{"formula": "La6GaSn", "sg": "P4/mmm", "xc": "r²SCAN", "ε1 at 633 nm": -8.9, "imaginary part of the dielectric function at 633 nm": 23}